crystal; system; functional; remark; result
vacancy-compensated Y-doped Pca2₁ Hf₀.₅Zr₀.₅O₂, Y on 6.25% of cation sites and vacancies on 1.56% of O sites; coherent with the (001) plane of the polar phase at -3% biaxial strain, in its own most stable orientation, one SQS supercell (Hf₁₅Zr₁₅Y₂O₆₃); r2SCAN+rVV10; -; "effective coordination number (ECN) of Y 6.3; mean bond distance of Y to its bonded neighbours 2.248 Å; effective coordination number (ECN) of Hf 6.7; mean bond distance of Hf to its bonded neighbours 2.122 Å; effective coordination number (ECN) of Zr 6.6; mean bond distance of Zr to its bonded neighbours 2.133 Å"
perovskite SrTiO₃ with 1 Sr replaced by Y and 1 Ti by Al in a supercell of 8 formula units; single stress-free SQS cell, P1; r2SCAN+rVV10; not checked against measurements; "ECN of Y 8.7; maximum displacement of yttrium atoms from their ideal sites 0.31 Å; average Ti–ligand bond length 1.949 Å; shortest Ti–ligand distance 1.875 Å; ECN of Ti 5.9; maximum displacement of titanium atoms from their ideal sites 0.10 Å"
polar Pca2₁ ZrO₂ with cation-site fractions of 6.25% Y and 6.25% Nb; σ = 0, single SQS configuration, Zr₂₈Y₂Nb₂O₆₄; r2SCAN+rVV10; -; "effective coordination number (ECN) of Y 6.8; mean bond distance of Y to its bonded neighbours 2.262 Å; effective coordination number (ECN) of Zr 6.7; mean bond distance of Zr to its bonded neighbours 2.146 Å; effective coordination number (ECN) of Nb 6.4; mean bond distance of Nb to its bonded neighbours 2.042 Å"
polar o-phase HfO₂ (Pca2_1) doped with Y on 6.25% of cation sites, with 1.56% of the O sites vacant for charge compensation and a further 3.12% vacant uncompensated; σ = 0, single SQS configuration, Hf₃₀Y₂O₆₁; r2SCAN+rVV10; an electronic state is unsure; "effective coordination number (ECN) of Y 6.4; mean bond distance of Y to its bonded neighbours 2.256 Å; effective coordination number (ECN) of Hf 6.5; mean bond distance of Hf to its bonded neighbours 2.125 Å; effective coordination number (ECN) of O 3.4; mean bond distance of O to its bonded neighbours 2.130 Å"
antipolar orthorhombic (Pbca) HfO2 with Y on 12.5% of the cation sites and compensating vacancies on 3.12% of the O sites, with the dopants filling adjacent cation planes in turn, normal to the polar phase's a axis; Hf₂₈Y₄O₆₂ supercell, zero stress; r2SCAN+rVV10; -; "effective coordination number (ECN) of Y 6.3; mean bond distance of Y to its bonded neighbours 2.264 Å; effective coordination number (ECN) of Hf 6.6; mean bond distance of Hf to its bonded neighbours 2.128 Å; effective coordination number (ECN) of O 3.4; mean bond distance of O to its bonded neighbours 2.137 Å"
yttrium-doped tetragonal ZrO₂ (space group P42/nmc) with Y on 12.5% of its cation sites and compensating vacancies on 3.12% of its O sites; coherent with the (111) plane of the polar phase at -2% biaxial strain, in its own most stable orientation, one SQS supercell (Zr₂₈Y₄O₆₂); r2SCAN+rVV10; -; "effective coordination number (ECN) of Y 7.8; mean bond distance of Y to its bonded neighbours 2.324 Å; effective coordination number (ECN) of Zr 6.8; mean bond distance of Zr to its bonded neighbours 2.152 Å; effective coordination number (ECN) of O 3.5; mean bond distance of O to its bonded neighbours 2.169 Å"
polar orthorhombic (Pca2_1) Hf₀.₅Zr₀.₅O₂, Y on 6.25% of cation sites, Gd on 6.25% of cation sites, compensating O vacancies on 3.12% of O sites; σ = 0, single SQS configuration, Hf₁₄Zr₁₄Y₂Gd₂O₆₂; r2SCAN+rVV10; -; "effective coordination number (ECN) of Y 6.8; mean bond distance of Y to its bonded neighbours 2.289 Å; effective coordination number (ECN) of Hf 6.5; mean bond distance of Hf to its bonded neighbours 2.122 Å; effective coordination number (ECN) of Zr 6.6; mean bond distance of Zr to its bonded neighbours 2.143 Å"
polar orthorhombic (Pca2_1) ZrO₂, Y on 6.25% of cation sites, Ge on 3.12% of cation sites, compensating O vacancies on 1.56% of O sites; σ = 0, single SQS configuration, Zr₂₉Y₂GeO₆₃; r2SCAN+rVV10; -; "effective coordination number (ECN) of Y 6.7; mean bond distance of Y to its bonded neighbours 2.268 Å; effective coordination number (ECN) of Zr 6.6; mean bond distance of Zr to its bonded neighbours 2.141 Å; effective coordination number (ECN) of Ge 4.0; mean bond distance of Ge to its bonded neighbours 1.806 Å"
polar orthorhombic (Pca21) Hf0.5Zr0.5O2 with Y on 3.12% of the cation sites, Sc on 3.12% of the cation sites and compensating vacancies on 1.56% of the O sites; stress-free, one quasi-random Hf15Zr15YScO63 cell; r2SCAN+rVV10; -; "effective coordination number (ECN) of Y 6.8; mean bond distance of Y to its bonded neighbours 2.262 Å; effective coordination number (ECN) of Hf 6.7; mean bond distance of Hf to its bonded neighbours 2.131 Å; effective coordination number (ECN) of Zr 6.6; mean bond distance of Zr to its bonded neighbours 2.142 Å"
yttrium-doped tetragonal HfO₂ (space group P42/nmc) with Y on 18.8% of its cation sites and compensating vacancies on 4.69% of its O sites; σ = 0, single SQS configuration, Hf₂₆Y₆O₆₁; r2SCAN+rVV10; "the tetragonal cell is distorted, and is tetragonal only on average; nearer to cubic than to tetragonal"; "effective coordination number (ECN) of Y 7.1; mean bond distance of Y to its bonded neighbours 2.314 Å; effective coordination number (ECN) of Hf 6.7; mean bond distance of Hf to its bonded neighbours 2.136 Å; effective coordination number (ECN) of O 3.5; mean bond distance of O to its bonded neighbours 2.158 Å"
tetragonal HfO₂ (P42/nmc) whose cation sites are 12.5% Y and 6.25% Ge and whose O sites are 3.12% vacant for charge compensation; σ = 0, single SQS configuration, Hf₂₆Y₄Ge₂O₆₂; r2SCAN+rVV10; the tetragonal cell is distorted, and is tetragonal only on average; "effective coordination number (ECN) of Y 7.2; mean bond distance of Y to its bonded neighbours 2.298 Å; effective coordination number (ECN) of Hf 6.7; mean bond distance of Hf to its bonded neighbours 2.137 Å; effective coordination number (ECN) of Ge 4.0; mean bond distance of Ge to its bonded neighbours 1.775 Å"
polar orthorhombic (Pca21) HfO2 with Y on 6.25% of the cation sites and compensating vacancies on 1.56% of the O sites; (001) film at +3% biaxial strain, one quasi-random Hf30Y2O63 cell; r2SCAN+rVV10; -; "effective coordination number (ECN) of Y 6.3; mean bond distance of Y to its bonded neighbours 2.282 Å; effective coordination number (ECN) of Hf 6.4; mean bond distance of Hf to its bonded neighbours 2.140 Å; effective coordination number (ECN) of O 3.2; mean bond distance of O to its bonded neighbours 2.146 Å"